| Crystal | Space group | Method | Theoretical energy gap [eV] |
|---|---|---|---|
| HfO$_{8}$TiZr$_{2}$ | C222 | r2SCAN+rVV10 | 3.4 |